Simulation summary

Q: What does r2SCAN+rVV10 give for an isolated slab with 8 metal-atom layers built from bulk ferroelectric Pca21 ZrO2 in the (100) orientation (polar axis along c, 2 H2O adsorbed on each surface per 26 Å² cell) (remark: not checked against measurements)?
A: The average cation Bader charge in cation layer 1 from the surface (averaged over both surfaces) is 2.67 e, the average cation Bader charge in cation layer 2 from the surface (averaged over both surfaces) is 2.68 e, the average cation Bader charge in cation layer 3 from the surface (averaged over both surfaces) is 2.68 e and the average cation Bader charge in cation layer 4 from the surface (averaged over both surfaces) is 2.68 e.

Task: estimate the r2SCAN+rVV10 result for a free-standing (010) film of 6 cation layers cut from polar orthorhombic (Pca21) HfO2 (polar axis c, with 1 × (O replaced by 2 F) on each face per 26 Å² cell) (remark: not checked against measurements).
Answer: average cation Bader charge in cation layer 1 from the surface (averaged over both surfaces) 2.65 e, average cation Bader charge in cation layer 2 from the surface (averaged over both surfaces) 2.65 e and average cation Bader charge in cation layer 3 from the surface (averaged over both surfaces) 2.66 e

Q: What does r2SCAN+rVV10 give for an isolated slab with 8 metal-atom layers built from bulk ferroelectric Pca21 Hf0.5Zr0.5O2 in the (101) orientation (spontaneous polarization along c, Hf and Zr on alternating atomic planes, 1 F⁻ per 37 Å² added at the positive surface with an equal number of O exchanged for F at the negative one) (remark: not checked against measurements)?
A: The mean cation q_Bader (cation layer 1 from the +P face) is 2.62 e, the mean cation q_Bader (cation layer 2 from the +P face) is 2.66 e, the mean cation q_Bader (cation layer 3 from the +P face) is 2.67 e, the mean cation q_Bader (cation layer 4 from the +P face) is 2.67 e, the mean cation q_Bader (cation layer 5 from the +P face) is 2.67 e and the mean cation q_Bader (cation layer 6 from the +P face) is 2.67 e.

Q: What does r2SCAN+rVV10 give for an unsupported (101) thin film of I41/amd anatase TiO2 with a thickness of 4 metal-atom layers (2×1 slab, coverage of 2 HCl per 39 Å² on each face) (remark: not checked against measurements)?
A: The average cation Bader charge in cation layer 1 from the surface (averaged over both surfaces) is 2.34 e and the average cation Bader charge in cation layer 2 from the surface (averaged over both surfaces) is 2.36 e.

Task: estimate the r2SCAN+rVV10 result for an unsupported (01-12) slab of corundum-type α-Al2O3 (space group R-3c) containing 7 cation layers (indexing cell: 4.8 × 4.8 × 13.0 Å, adsorbates: none) (remark: not checked against measurements).
Answer: average Bader charge on the cations of cation plane 1, counting from the surface of higher vacuum energy 2.48 e, average Bader charge on the cations of cation plane 2, counting from the surface of higher vacuum energy 2.52 e, average Bader charge on the cations of cation plane 3, counting from the surface of higher vacuum energy 2.52 e, average Bader charge on the cations of cation plane 4, counting from the surface of higher vacuum energy 2.52 e, average Bader charge on the cations of cation plane 5, counting from the surface of higher vacuum energy 2.52 e and average Bader charge on the cations of cation plane 6, counting from the surface of higher vacuum energy 2.51 e

Q: What does r2SCAN+rVV10 give for a free-standing (100) film of 6 cation layers cut from body-centred tetragonal (P42/mnm) AlN (indexing cell: 5.3 × 5.3 × 3.1 Å, adsorbates: none) (remark: not checked against measurements)?
A: The average cation Bader charge in cation layer 1 from the surface (averaged over both surfaces) is 2.39 e, the average cation Bader charge in cation layer 2 from the surface (averaged over both surfaces) is 2.42 e and the average cation Bader charge in cation layer 3 from the surface (averaged over both surfaces) is 2.42 e.